Computed values

Compound & Symmetry & Case & Method & Remark & Sn 3d binding energy shift with respect to the pristine bulk [eV] & Sn 3d initial-state CLS vs. defect-free bulk [eV] & ΔE$_{B}$(Sn 3d) due to final-state effects (vs. the pristine host) [eV] \\
\hline
rutile SnO2 & P42/mnm & Y on Sn's site, charge -1, atom: Sn with 6 O at 2.02 to 2.08 Å, 3.2 Å from the defect & r2SCAN ΔSCF & such values missed their lab check, which had only other elements & -0.55 & -0.56 & 0.01 \\